Calculated properties

HSE run on NaSbSeS (P2/m) finished: enthalpy of formation = -0.65 eV per atom
r²SCAN run on Ag3TeSe3F (R3m) finished: enthalpy of formation = -0.35 eV per atom
OFR2 run on SrNi2Ge (R-3m) (remark: doubtful: it includes the strain energy of another functional's geometry) finished: enthalpy of formation = -0.42 eV per atom
r²SCAN run on Sc3CuO6 (P-1) finished: enthalpy of formation = -3.04 eV per atom
MS0 run on LaNbPO (P4/nmm) (remark: doubtful: it includes the strain energy of another functional's geometry) finished: enthalpy of formation = -2.11 eV per atom
PET-OMat-S (machine-learned potential) run on K6Na6Bi3Sb (Cm) finished: enthalpy of formation = -0.38 eV per atom
PET-OMat-S (machine-learned potential) run on Ta2WMo8 (C2/m) finished: enthalpy of formation = -0.08 eV per atom
r²SCAN run on PtNi2Cu3Al6 (I4mm) finished: enthalpy of formation = -0.52 eV per atom
PET-MAD-S 1.6 (machine-learned potential) run on Sc6Se2S3 (C2/m) finished: enthalpy of formation = -1.83 eV per atom
r²SCAN run on WAlO4 (P-3m1) finished: enthalpy of formation = -2.20 eV per atom
SevenNet-0 (machine-learned potential) run on LaBi3In4O12 (Pm) finished: enthalpy of formation = -1.69 eV per atom
WC run on SrCu3Ge2 (C2/m) (remark: doubtful: it includes the strain energy of another functional's geometry) finished: enthalpy of formation = -0.29 eV per atom
r²SCAN run on Sr4Ca3Au2 (C2/m) finished: enthalpy of formation = -0.40 eV per atom
GGA-PBEsol run on W2PdPt5 (C222) finished: enthalpy of formation = -0.25 eV per atom
WC run on Nb3Ag2 (I4/mmm) (remark: doubtful: it includes the strain energy of another functional's geometry) finished: enthalpy of formation = 0.09 eV per atom
WC run on PtAg3 (R-3m) (remark: doubtful: it includes the strain energy of another functional's geometry) finished: enthalpy of formation = -0.02 eV per atom
GAM run on ZrTiB4 (P6/mmm) (remark: doubtful: it includes the strain energy of another functional's geometry) finished: enthalpy of formation = -0.98 eV per atom
GGA-PBEsol run on L11 AuCu finished: enthalpy of formation = 0.02 eV per atom; vs lab value: AuCu (phase not stated): formation enthalpy = -4.46 kcal/mol (298.15 K)
PET-OMat-S (machine-learned potential) run on Pt7Cu5 (P4mm) finished: enthalpy of formation = -0.10 eV per atom
r²SCAN run on ZnSnAsSb (Cc) finished: enthalpy of formation = -0.17 eV per atom
HSE run on La5As4Bi (I4/mmm) (remark: doubtful: it includes the strain energy of another functional's geometry) finished: enthalpy of formation = -1.68 eV per atom
LDA run on Pb4Sn4S4Te3Se (Cm) (remark: doubtful: it includes the strain energy of another functional's geometry) finished: enthalpy of formation = -0.43 eV per atom
GGA-PBEsol run on Y2Ni2AlGa3 (Cm) finished: enthalpy of formation = -0.69 eV per atom
PET-OMAD-S (machine-learned potential) run on ordered LaLuTeSe0.5S0.5 (P2/m) finished: enthalpy of formation = -1.53 eV per atom